## orthorhombic ZnRuLaSr2BaO8 (space group Amm2, No. 38)
r²SCAN results
remark: doubtful: the cell and its end members may not have kept one structure
enthalpy of mixing ΔH_mix from the Amm2 end members Sr3LaRuZnO8 and Ba3LaRuZnO8: 4.430 meV/atom